Simulation summary

At the r²SCAN level, AlCu2Ga3 in P-4m2 shows a permittivity at 633 nm (ε1) of 0.52 and a permittivity at 633 nm (ε2) of 14.
According to r²SCAN, C4Ta3Ti in Pm-3m has a permittivity at 633 nm (ε1) of -3.5 and a permittivity at 633 nm (ε2) of 8.4.
At the r²SCAN level, Sc3Ni2Sn4 in C2/m shows a permittivity at 633 nm (ε1) of 7.2 and a permittivity at 633 nm (ε2) of 18.
At the r²SCAN level, Au2V in Immm shows a permittivity at 633 nm (ε1) of 7.0 and a permittivity at 633 nm (ε2) of 21.
According to r²SCAN, Al4Au5 in Immm has a permittivity at 633 nm (ε1) of -15 and a permittivity at 633 nm (ε2) of 31.
At the r²SCAN level, InRh4TiZn2 in P4/mmm shows a permittivity at 633 nm (ε1) of 7.8 and a permittivity at 633 nm (ε2) of 26.
According to r²SCAN, Zr2IrZn6 in P-3m1 has a permittivity at 633 nm (ε1) of -0.24 and a permittivity at 633 nm (ε2) of 19.
According to r²SCAN, Zr3Ir2Cu in Cmmm has a permittivity at 633 nm (ε1) of -6.4 and a permittivity at 633 nm (ε2) of 13.
At the r²SCAN level, Zr2PdC in Cmcm shows a permittivity at 633 nm (ε1) of 1.7 and a permittivity at 633 nm (ε2) of 20.
At the r²SCAN level, Nb3Rh2Ta3 in R32 shows a permittivity at 633 nm (ε1) of -4.8 and a permittivity at 633 nm (ε2) of 37.
At the r²SCAN level, Sr3Zn8In3 in Immm shows a permittivity at 633 nm (ε1) of -17 and a permittivity at 633 nm (ε2) of 22.
At the r²SCAN level, MgCu4Sb in F-43m shows a permittivity at 633 nm (ε1) of -13 and a permittivity at 633 nm (ε2) of 23.
According to r²SCAN, CPdTi3 in Cmcm has a permittivity at 633 nm (ε1) of -3.4 and a permittivity at 633 nm (ε2) of 20.
According to r²SCAN, Ge3La2Pt4Y in P-4m2 has a permittivity at 633 nm (ε1) of 3.0 and a permittivity at 633 nm (ε2) of 13.
At the r²SCAN level, Y2Ru3RhSi4 in P-4m2 shows a permittivity at 633 nm (ε1) of 4.4 and a permittivity at 633 nm (ε2) of 16.
At the r²SCAN level, CoHfSc2 in Pnma shows a permittivity at 633 nm (ε1) of 1.6 and a permittivity at 633 nm (ε2) of 22.